Computed values

DFT (PBEsol) gives Zn-V co-doped h-BN-like AlN (4.17% Zn, 2.08% V of cation sites), constrained to be planar (no applied stress, one SQS realization with cell contents Al45Zn2VN48) (remark: not checked against measurements) a ΔE vs. wurtzite (B4) of 176.6 meV per formula unit. DFT-LDA gives sphalerite-type Al0.83Sc0.17N with La occupying 8.33% of the cation sublattice (no applied stress, one SQS realization with cell contents Al36Sc8La4N48) (remark: not checked against measurements) a ΔE vs. wurtzite (B4) of 67.8 meV per formula unit. HSE06 on r2SCAN+rVV10 geometries gives Ca-Ge co-doped h-BN-like AlN (12.5% Ca, 12.5% Ge of cation sites), constrained to be planar (no applied stress, one SQS realization with cell contents Al36Ca6Ge6N48) (remark: not checked against measurements) a ΔE vs. wurtzite (B4) of 271.7 meV per formula unit. HSE06 on r2SCAN+rVV10 geometries predicts that cubic rocksalt (B1) Ga0.75Sc0.25N with 16.7% aluminum substitution on the cation sublattice (no applied stress, one SQS realization with cell contents Ga28Sc12Al8N48) (remark: the same calculation in r2SCAN+rVV10 missed its lab check) has a ΔE vs. wurtzite (B4) of 461.4 meV per formula unit. r2SCAN+rVV10 predicts that La-doped layered hexagonal AlN (8.33% of cation sites, layers held flat) (no applied stress, one SQS realization with cell contents Al44La4N48) (remark: not checked against measurements) has a ΔE vs. wurtzite (B4) of 274.5 meV per formula unit. DFT (r2SCAN) predicts that zincblende AlN containing substitutional Hf (4.17 at.%, cation basis) and C (4.17 at.%, anion basis) (no applied stress, one SQS realization with cell contents Al46Hf2C2N46) (remark: not checked against measurements) has a ΔE vs. wurtzite (B4) of 58.4 meV per formula unit. DFT-LDA predicts that rock salt Ga0.75Sc0.25N with Y on 8.33% of the cation sites (stress-free, one quasi-random Ga32Sc12Y4N48 cell) (remark: the same calculation in r2SCAN+rVV10 missed its lab check) has a ΔE vs. wurtzite (B4) of 359.0 meV per formula unit. DFT-LDA predicts that rock salt Al0.67Sc0.33N with Be on 18.8% of the cation sites and compensating vacancies on 6.25% of the N sites (stress-free, one quasi-random Al23Sc16Be9N45 cell) (remark: the same calculation in r2SCAN+rVV10 missed its lab check) has a ΔE vs. wurtzite (B4) of 0.2 meV per formula unit. HSE06 on r2SCAN+rVV10 geometries gives Ti/C co-substituted B1-Al0.67Sc0.33N (Ti on 4.17% of cation sites, C on 4.17% of anion sites) (no applied stress, one SQS realization with cell contents Al30Sc16Ti2C2N46) (remark: the same calculation in r2SCAN+rVV10 missed its lab check) a ΔE vs. wurtzite (B4) of 101.3 meV per formula unit. DFT-LDA gives sphalerite-type Al0.83Sc0.17N with Ga occupying 8.33% of the cation sublattice (no applied stress, one SQS realization with cell contents Al36Sc8Ga4N48) (remark: not checked against measurements) a ΔE vs. wurtzite (B4) of 65.2 meV per formula unit. r2SCAN+rVV10 predicts that layered hexagonal (held flat) AlN with Mg on 4.17% of the cation sites and Hf on 4.17% of the cation sites (stress-free, one quasi-random Al44Mg2Hf2N48 cell) (remark: not checked against measurements) has a ΔE vs. wurtzite (B4) of 181.0 meV per formula unit. DFT (PBEsol) gives layered hexagonal (held flat) ZnO with Mg on 66.7% of the cation sites (stress-free, one quasi-random Mg32Zn16O48 cell) (remark: not checked against measurements) a ΔE vs. wurtzite (B4) of -20.2 meV per formula unit. HSE06 on r2SCAN+rVV10 geometries predicts that layered hexagonal (held flat) AlN with Zn on 12.5% of the cation sites and compensating vacancies on 4.17% of the N sites (stress-free, one quasi-random Al42Zn6N46 cell) (remark: not checked against measurements) has a ΔE vs. wurtzite (B4) of 200.7 meV per formula unit. DFT (r2SCAN) gives rock salt Al0.75Sc0.25N with B on 2.08% of the cation sites (stress-free, one quasi-random Al35Sc12BN48 cell) (remark: the same calculation in r2SCAN+rVV10 missed its lab check) a ΔE vs. wurtzite (B4) of 207.9 meV per formula unit. DFT (PBEsol) predicts that AlN constrained to the flat-layered hexagonal structure with Sc (33.3% of total cations) segregated to every second cation layer along [0001] (fully relaxed Al32Sc16N48 supercell) (remark: not checked against measurements) has a ΔE vs. wurtzite (B4) of 64.3 meV per formula unit. r2SCAN+rVV10 predicts that cubic rocksalt (B1) AlN with 16.7% indium substitution on the cation sublattice (no applied stress, one SQS realization with cell contents Al40In8N48) (remark: this method missed its lab check) has a ΔE vs. wurtzite (B4) of 469.4 meV per formula unit. r2SCAN+rVV10 gives sphalerite-type AlN with Er occupying 25% of the cation sublattice (no applied stress, one SQS realization with cell contents Al36Er12N48) (remark: not checked against measurements) a ΔE vs. wurtzite (B4) of 111.5 meV per formula unit. r2SCAN+rVV10 predicts that sphalerite-type AlN with In occupying 41.7% of the cation sublattice (no applied stress, one SQS realization with cell contents Al28In20N48) (remark: not checked against measurements) has a ΔE vs. wurtzite (B4) of 7.6 meV per formula unit. r2SCAN+rVV10 predicts that cubic rocksalt (B1) Ga0.75Sc0.25N with 8.33% gadolinium substitution on the cation sublattice (no applied stress, one SQS realization with cell contents Ga32Sc12Gd4N48) (remark: this method missed its lab check) has a ΔE vs. wurtzite (B4) of 413.2 meV per formula unit. HSE06 on r2SCAN+rVV10 geometries gives sphalerite-type AlN with Y occupying 50% of the cation sublattice (no applied stress, one SQS realization with cell contents Al24Y24N48) (remark: not checked against measurements) a ΔE vs. wurtzite (B4) of 169.8 meV per formula unit. r2SCAN+rVV10 predicts that Ca/Zr co-doped zinc-blende AlN (4.17% Ca and 4.17% Zr, as fractions of cation sites) (no applied stress, one SQS realization with cell contents Al44Ca2Zr2N48) (remark: not checked against measurements) has a ΔE vs. wurtzite (B4) of 73.0 meV per formula unit. DFT (PBEsol) predicts that Y-doped layered hexagonal Al0.67Sc0.33N (2.08% of cation sites, layers held flat) (no applied stress, one SQS realization with cell contents Al31Sc16YN48) (remark: not checked against measurements) has a ΔE vs. wurtzite (B4) of 43.6 meV per formula unit. DFT (r2SCAN) predicts that Ca/Ta co-doped zinc-blende GaN (16.7% Ca and 8.33% Ta, as fractions of cation sites) (no applied stress, one SQS realization with cell contents Ga36Ca8Ta4N48) (remark: not checked against measurements) has a ΔE vs. wurtzite (B4) of 89.4 meV per formula unit. r2SCAN+rVV10 gives Be/O co-substituted B1-AlN (Be on 2.08% of cation sites, O on 2.08% of anion sites) (no applied stress, one SQS realization with cell contents Al47BeN47O) (remark: this method missed its lab check) a ΔE vs. wurtzite (B4) of 305.8 meV per formula unit. DFT-LDA predicts that B-doped layered hexagonal Ga0.75Sc0.25N (4.17% of cation sites, layers held flat) (no applied stress, one SQS realization with cell contents Ga34Sc12B2N48) (remark: not checked against measurements) has a ΔE vs. wurtzite (B4) of 245.0 meV per formula unit. DFT (PBEsol) gives cubic rocksalt (B1) Al0.67Sc0.33N with 12.5% lutetium substitution on the cation sublattice (no applied stress, one SQS realization with cell contents Al26Sc16Lu6N48) (remark: the same calculation in r2SCAN+rVV10 missed its lab check) a ΔE vs. wurtzite (B4) of 29.3 meV per formula unit. HSE06 on r2SCAN+rVV10 geometries predicts that sphalerite-type AlN with B occupying 16.7% of the cation sublattice (no applied stress, one SQS realization with cell contents Al40B8N48) (remark: not checked against measurements) has a ΔE vs. wurtzite (B4) of 33.1 meV per formula unit. DFT-LDA predicts that the planar-constrained layered hexagonal phase of Al0.75Sc0.25N with 8.33% of the cations replaced by Zn and 8.33% of the anions by O (no applied stress, one SQS realization with cell contents Al32Sc12Zn4N44O4) (remark: not checked against measurements) has a ΔE vs. wurtzite (B4) of 90.0 meV per formula unit. DFT (PBEsol) gives Ca-V co-doped h-BN-like AlN (8.33% Ca, 4.17% V of cation sites), constrained to be planar (no applied stress, one SQS realization with cell contents Al42Ca4V2N48) (remark: not checked against measurements) a ΔE vs. wurtzite (B4) of 148.9 meV per formula unit. DFT-LDA gives Na/Sc co-doped zinc-blende ZnO (4.17% Na and 4.17% Sc, as fractions of cation sites) (no applied stress, one SQS realization with cell contents Zn44Na2Sc2O48) (remark: not checked against measurements) a ΔE vs. wurtzite (B4) of 26.2 meV per formula unit. DFT (r2SCAN) predicts that sphalerite-type Al0.83Sc0.17N with Ga occupying 50% of the cation sublattice (no applied stress, one SQS realization with cell contents Ga24Al16Sc8N48) (remark: not checked against measurements) has a ΔE vs. wurtzite (B4) of 47.1 meV per formula unit. r2SCAN+rVV10 predicts that cubic rocksalt (B1) Al0.83Sc0.17N with 4.17% lanthanum substitution on the cation sublattice (no applied stress, one SQS realization with cell contents Al38Sc8La2N48) (remark: this method missed its lab check) has a ΔE vs. wurtzite (B4) of 331.9 meV per formula unit.